{"formula": "one Mg atom filling a single Ti vacancy 5.1 Å beneath the Si/Ti-terminated (0001) facet of Ti₅Si₃", "xc": "rev-vdW-DF2", "Mg height above the topmost atoms of the clean surface [Å]": -5.09, "deviation of the magnesium atom from the regular lattice position [Å]": 0.10, "shortest Mg–Si distance [Å]": 2.61, "shortest Mg–Ti distance [Å]": 3.11, "Bader net atomic charge Q(Mg) [e]": 1.43, "largest host-lattice atomic displacement u_max [Å]": 0.17}
{"formula": "single Mg-for-Zr substitution 4.3 Å under the terminating Si plane of ZrSi₂(021)", "case": "axes c < a < b", "xc": "rev-vdW-DF2", "Mg height above the topmost atoms of the clean surface [Å]": -4.31, "deviation of the magnesium atom from the regular lattice position [Å]": 0.06, "shortest Mg–Si distance [Å]": 2.72, "Bader net atomic charge Q(Mg) [e]": 1.56, "largest host-lattice atomic displacement u_max [Å]": 0.03}
{"formula": "Mg_Ni in the outermost plane of the ferromagnetic Ni(100) surface", "xc": "rev-vdW-DF2", "Mg height above the topmost atoms of the clean surface [Å]": 0.52, "deviation of the magnesium atom from the regular lattice position [Å]": 0.52, "shortest Mg–Ni distance [Å]": 2.58, "Bader net atomic charge Q(Mg) [e]": 1.37, "change in the slab's total magnetization [μB]": -1.6, "largest host-lattice atomic displacement u_max [Å]": 0.06}